| Crystal | Symmetry | Method | Result |
|---|---|---|---|
| cubic PPtSr | P2$_1$3 | DFT (r2SCAN) | density of states at the Fermi level with spin-orbit coupling 0.20 per eV per atom |
| rhombohedral In$_2$Sn$_5$ | R-3m | DFT (r2SCAN) | optical dielectric constant (real part, 633 nm) -37; ε$_2$ at 633 nm 25 |